First-principles data

Task: estimate the PBEsol on HSE06 geometries result for a Zn atom occupying an Al lattice site paired with a H interstitial defect in α-Al₂O₃ (charge -1, spin 1/2, about C3 symmetry, nucleus: Al with 6 O at 1.86 to 1.98 Å, 2.79 Å from the atom with the most spin, mean of 6 alike) (remark: this charge is never the stable one).
Answer: aluminum-27 nuclear quadrupole coupling eQV_zz/h -3.76 MHz and net spin within the atom's Voronoi cell -0.001 electrons

Q: What does PBEsol on HSE06 geometries give for a Sr atom occupying an Al lattice site in wurtzite AlN (No. 186) (charge +2, spin 3/2, about Cs symmetry, nucleus: Al with 4 N at 1.87 to 1.92 Å, 1.92 Å from the atom with the most spin) (remark: the ground state is unsure)?
A: The aluminum-27 nuclear quadrupole coupling eQV_zz/h is 6.46 MHz and the net spin within the atom's Voronoi cell is -0.001 electrons.